Within DFT-r2SCAN, phosphorus impurity at the CSL Σ3 (111)[1$\bar{1}$0] symmetric tilt boundary in face-centred cubic iridium (site of lowest segregation energy, one solute atom per 0.77 nm²) is found to have a shortest P–Ir interatomic distance involving the solute of 2.37 Å, a P solute charge from Bader analysis of 0.16 e and a Voronoi volume of the P solute of 14.0 Å³.
Within DFT-r2SCAN, P substituting for Ir at the Σ5 (310)[001] symmetric tilt grain boundary in CsCl-type IrAl (most stable site, one solute atom per 0.85 nm²) is found to have a shortest P–Ir interatomic distance involving the solute of 2.27 Å, a shortest P–Al interatomic distance involving the solute of 2.43 Å, a P solute charge from Bader analysis of -0.36 e and a Voronoi volume of the P solute of 13.6 Å³.